Computed values

Ti₈Al₂C₃N₃ (space group No. 156) by rSCAN (remark: doubtful: it includes the strain energy of another functional's geometry) => ΔHf -1.3 eV/atom
CaSn₃Se₃S (space group No. 221) by MACE-MPA-0+D3(BJ) (machine-learned potential) => ΔHf -0.9 eV/atom
Mg4PdZn (space group C2/m) by PET-OMat-S (machine-learned potential) => ΔHf -0.3 eV/atom
Heusler NbRu₂Al by PBEsol (remark: doubtful: it includes the strain energy of another functional's geometry) => ΔHf -0.6 eV/atom
Ag₂Mg₃Zn (space group No. 194) by PET-OMAD-S (machine-learned potential) => ΔHf 0.1 eV/atom
Mg₂Cd₂SeTe₃ (space group No. 5) by PBEsol => ΔHf -0.7 eV/atom
NiSiAs (space group No. 216) by PET-OMat-S (machine-learned potential) => ΔHf -0.1 eV/atom
Co₂CSe (space group No. 31) by PBE => ΔHf 0.2 eV/atom